Simulation summary

layered perovskite TiLaNaO4 by r2SCAN+rVV10 -> magnetic moment per atom 0.00 μB per atom